A substitutional As impurity at the Te site (AsTe) (5-fold site) in Na2PtTe2 (Cmc21) (1-in-12 replacement) was studied in SevenNet-l3i5 (machine-learned potential), where its substitution energy equals 0.70 eV. Within rev-vdW-DF2, a freestanding sheet of MoReSe4 (Cm) (1 ML) is found to have a work function of 4.59 eV. Within DFT-r2SCAN, a substitutional Si impurity at the P site (SiP) in GaInPSb (I212121) (1-in-8 replacement) is found to have a substitution energy of 1.40 eV. Within DFT-HSE06, a freestanding sheet of P2Si is found to have a calculated widest gap near the Fermi level of 2.326 eV and a calculated gap between filled and empty levels of 2.326 eV. A neutral missing S atom (VS) in Pb6S2Se3Te (P-1) (36-atom supercell, elemental reference states) was studied in DFT (LDA) (remark: doubtful: it includes the strain energy of another functional's geometry), where its formation energy equals 2.49 eV. Within MACE-MPA-0 (machine-learned potential), the (010) surface of Ti2Mo3Si3 (Ibam) (9.7 Å film) is found to have a surface energy of 2.59 J/m2. Within DFT-PBEsol, Si substituting for Bi in Au2SnBi (P-6m2) (1 in 8) is found to have a substitution energy of 0.31 eV. Within DFT-r2SCAN, a neutral missing Si atom (VSi) in willemite-II N4Si3 (simulation box of 28 atoms) (remark: doubtful) is found to have a largest spin moment on one atom of 0.519 μB.